First-principles data

| Compound | Space group | Functional | Remark | Result |
|---|---|---|---|---|
| monoclinic K2HgI4 (potassium mercury iodide) | P21 | HSE06 | - | computed electronic band gap 3.0 eV |
| triclinic NaCuZr2F11 (sodium copper zirconium fluoride) | P-1 | r2SCAN | the magnetic order is undecided | maximum local moment m_max 0.80 μ_B; saturation magnetization 0.06 T; energy gain of the FM state over the most stable alternative spin configuration 0.0 meV per magnetic atom |
| monoclinic sodium cobalt silicate | - | r2SCAN+rVV10 | - | computed smallest valence-to-conduction band separation at the same k-point 2.14 eV |
| hexagonal Sc-Mn-Os compound Sc2Mn3Os | P63/mmc | r2SCAN | - | volume 16 Å³ per atom |